Formula  System  Theory  Remark  Oxygen-17 quadrupolar coupling C_Q [MHz]
In-Ga-Zn oxide (amorphous, 5:1:3 metal atomic ratio)  O atom (bonded to 2 In and 2 Zn; 3.38 Å from the defect) at an O vacancy (charge 0; the missing O was bonded to 4 In; nearest metals In at 1.8 Å, In at 1.9 Å, In at 1.9 Å, In at 3.6 Å and In at 3.7 Å)  HSE06 on r²SCAN geometries  such values missed their lab check; a learned potential made the glass; the sign means little, as η is near 1  -1.38